PBEsol gives a (010)-oriented orthorhombic TiSi surface (Cmmm) (16.5 Å thick film) a DOS within ~0.2 eV of E_F of 0.646 states/eV per atom.